AM05 gives rhombohedral ordered In$_{0.6}$Al$_{0.4}$P$_{0.4}$Sb$_{0.6}$ in R3m (remark: doubtful: it includes the strain energy of another functional's geometry) an E$_{form}$ of -0.1 eV/atom.

PBEsol gives rhombohedral ordered IrAsTe$_{0.25}$Se$_{0.75}$ in R3 an E$_{form}$ of -0.5 eV/atom.

r2SCAN predicts that HfRuIrAl in F-43m has an E$_{form}$ of -1.1 eV/atom.

MACE-MPA-0 (machine-learned potential) gives MgHfRh₄Zn₂ in P4/mmm an E$_{form}$ of -0.7 eV/atom.